{"compound": "CoRh2IrZr4", "space_group": "Pm, No. 6", "method": "r2SCAN+rVV10", "volume [Å³ per atom]": 17.5}
{"compound": "Al6P2As3Sb", "space_group": "P3m1, No. 156", "system": "substitutional Te on the As site (TeAs) (site 3 of 3), 1 in 12", "method": "HSE06 hybrid DFT", "calculated ε(lowest unoccupied) − ε(highest occupied) [eV]": 0.000}
{"compound": "L21 InAg2Y(110) slab", "system": "7.3 Å film", "method": "r2SCAN meta-GGA", "electron work function [eV]": 3.82}
{"compound": "Ag2SrGeSi", "space_group": "I4mm, No. 107", "method": "HISS", "DOS near E_F (about ±0.2 eV) [states/eV per atom]": 0.246}